baddeleyite (zirconia), La incorporated on the Zr sublattice, charge +2, spin 3/2, about C1 symmetry, nucleus: O with 1 O at 2.10 Å and 4 Zr at 2.22 to 2.45 Å, 8.09 Å from the atom with the most spin by HSE06 (remark: a lower, rearranged state exists) → ¹⁷O HFC principal value A_ii (lowest in magnitude) 0.22 MHz, intermediate-magnitude principal value of the ¹⁷O hyperfine tensor 0.50 MHz, ¹⁷O HFC principal value A_ii (greatest in magnitude) -73.5 MHz, core-polarization contribution to the ¹⁷O isotropic hyperfine coupling constant 21.2 MHz
O-doped 3C-SiC (F-43m, 7.6×10²⁰ cm⁻³, 1.56% of Si sites substituted), non-SOC calculation, ordered array of charge-neutral dopants, local symmetry C_2v, undoped lattice constants from r2SCAN by TASK on r2SCAN geometries (remark: not checked against measurements) → calculated average minority-spin in-gap impurity band energy relative to the VBM 1.85 eV, calculated E_bottom(in-gap impurity band, minority spin) − E_VBM 1.56 eV, calculated energy from the top of the valence band to the top of the minority-spin impurity band within the bandgap 1.98 eV, filling fraction of the minority-spin dopant-induced band in the bandgap 0.0 %, projection of the spin-down (minority) in-gap impurity band onto the O atom 9 %, percentage of the dopant-induced minority-spin band in the gap residing on the atoms next to oxygen 45 %
five-coordinate site of α-AlF3(01-12), reaction Al(CH3COO)* + F* + CH3COOH(g) → Al(CH3COO)2* + HF(g) at a top Al atom (originally bonded to 5 F), surface unit cell of 1.92 nm² by rev-vdW-DF2//r2SCAN+rVV10 (remark: not checked against measurements; a state may be metastable) → reaction energy of the ligand's uptake 0.17 eV
polar orthorhombic (Pca21) ZrO2 with La on 6.25% of the cation sites and compensating vacancies on 1.56% of the O sites, (111) film at -1% biaxial strain, one quasi-random Zr30La2O63 cell, uniform polarization reversal with oxygen crossing the cation planes, through Pbcm by HSE06 on r2SCAN+rVV10 geometries → calculated VBM–CBM gap (at the transition state) 4.82 eV
gallium aluminum phosphide Ga3AlP4 in P-43m, no. 215, Zr incorporated on the Al sublattice, ordered alloy by G0W0 from r2SCAN + r2SCAN relaxation energies (remark: less sure for a partly filled d or f shell; not converged with the cell's size; not checked against measurements) → charge-state transition level (+/0) referenced to the VBM 1.67 eV
iridium in Fm-3m, no. 225, randomly distributed substitutional Ag on Ir sites, N_defects/N_sites = 12.0/100 by PBEsol → root mean square deviation (RMSD) of atomic positions from the lattice sites 0.05 angstrom, largest principal strain against the perfect crystal at equal volume, in any cell, uncertain by up to 2 points 0.1 %
gaseous ZrCp2Me2, name: bis(cyclopentadienyl)dimethylzirconium by binary-encounter-Bethe (BEB) theory on Hartree-Fock orbitals with an ωB97M-V threshold (remark: not checked against measurements) → total EI cross section (10 eV) 0.783 Å²
the reaction Mo((CH3)3CN)2Cl2(g) + chd(g) → Mo(s) + C6H6(g) + 2 CH3C(CH2)CH3(g) + H2(g) + N2(g) + 2 HCl(g), chd: 1,3-cyclohexadiene by rev-vdW-DF2 (remark: this method missed its lab check, putting depositions too far uphill) → reaction energy without zero-point or thermal corrections 2.75 eV, ΔG_rxn (200 °C, each gas at 1 bar) -1.25 eV, ΔG_rxn (300 °C, each gas at 1 bar) -1.96 eV, ΔG_rxn (400 °C, each gas at 1 bar) -2.67 eV
HZO in Pc, no. 7, Al incorporated on the Hf sublattice complexed with Ti incorporated on the Hf sublattice, polar orthorhombic phase, Hf and Zr in alternate (001) planes, charge -2, spin 1/2, about C1 symmetry, nucleus: Ti with 6 O at 1.98 to 2.19 Å, part of the defect and with the most spin by r2SCAN on HSE06 geometries (remark: transition-metal guests' couplings missed their lab check; the orbital term is left out, and may be large; in a test radical the isotropic part was over 25% off the all-electron value) → ⁴⁷Ti anisotropic hyperfine coupling b (A∥ = a + 2b) 14.6 MHz
V_O–2F complex near the SiO2/GaN(1-100) interface, at a depth of 0.7 Å in amorphous SiO2 from interface 1 by HISS (remark: one site in one model; shallow levels aren't counted) → most stable defect charge state with the Fermi energy at the valence-band maximum of GaN 1 e, equilibrium charge state with E_F at the conduction band edge of GaN 0.00 e
Ru(CH3C(CH)C(CH2)CH3)(CO)3 on Al/Ru-terminated RuAl(110) by rev-vdW-DF2 → closest Ru(ads)–Al(surf) contact 2.62 angstrom, shortest Ru-Ru bond length at the adsorbate/surface interface 2.73 angstrom, closest C(ads)–Ru(surf) contact 2.07 angstrom, closest C(ads)–Al(surf) contact 2.38 angstrom, closest O(ads)–Ru(surf) contact 2.24 angstrom, longest Ru–C bond in the adsorbed species 2.07 angstrom
H-covered Si(001)-2×1, reaction SiCl4(g) + H* → SiCl3* + HCl(g) (exchange with a surface group; the two bonds swap partners) at a surface Si atom, 2.36 nm² cell by HSE06-D3(BJ)//r2SCAN+rVV10 (remark: not checked against measurements) → E_a from the adsorbed state 1.99 eV, transition-state energy relative to the separated reactants 1.54 eV, E_a,rev (from adsorbed products) 1.57 eV, overall barrier height, largest energy difference between any state and a later, higher one, counting desorption 1.99 eV